According to DFT-PBEsol, LiIn3P2Te2 (P-4m2, No. 115) has a lowest optical phonon at the zone centre (negative if imaginary) of 33.04 cm⁻¹.
At the HSE06+D3 level, C2H4FNS (P-1) (at 2 GPa) shows a lattice constant a of 4.938 Å, a lattice constant b of 5.673 Å, a lattice constant c of 7.118 Å, a density of 1.708 g/cm³, a mean distance to the nearest neighbour of 1.186 Å and a longest distance from H to its first shell of neighbours of 1.093 Å.
At the DFT (LDA) level, Sc2Ru6B (Fm-3m, No. 225) (remark: doubtful: it includes the strain energy of another functional's geometry) shows an energy of formation of -0.20 eV per atom.
At the SCAN0 level, Hf2TiSiO8 (P2/m, No. 10) (under 3 GPa pressure) shows a calculated band gap of 4.85 eV.
According to DFT-PBEsol, RbRhSe2 (R-3m, No. 166) (remark: without LO-TO splitting) has a top optical phonon of 235 cm⁻¹.
According to DFT-PBEsol, AuInGeSe2S2 (C2, No. 5) (uniaxially strained by +1.6% along [100]) (remark: doubtful) has a hole mass (harmonic mean over directions) of 1.103 m_e.
According to MACE-MPA-0 (machine-learned potential), Co3Pt2Pd2Ni (P-4m2, No. 115) has an energy of formation of -0.02 eV per atom.
According to PET-OMat-S (machine-learned potential), RhCo6Pt (P-6m2, No. 187) has a lowest optical phonon at the zone centre (negative if imaginary) of 93.66 cm⁻¹.
At the DFT (r2SCAN) level, Ta2Cr3 (I4/mmm) shows a density of states within about 0.2 eV of the Fermi level of 0.692 states/eV per atom.
According to WC, LiFeSe2 (I4_1/amd, No. 141) (remark: doubtful: it includes the strain energy of another functional's geometry) has an energy of formation of -0.50 eV per atom.
At the optB88-vdW level, C4H9N5 (C2/c) (-1.5% biaxial strain in the (001) plane) shows a hole mass (harmonic mean over directions) of 3.506 m_e, an energy relative to the unstrained cell of 0.525 meV/atom and a mean in-plane stress, positive in tension of -0.712 GPa.
At the DFT (r2SCAN) level, BaHgAsF (P4/nmm, No. 129) (under 4.5 GPa pressure) (remark: doubtful) shows a lattice constant c of 8.884 Å.